First-principles data

r²SCAN run on tetragonal Ir3Ni4 intermetallic [I4/mmm], iridium-site rhodium (RhIr) (next to 8 Ir and 4 Ni), 1 in 15 finished: substitutional energy = 0.0 eV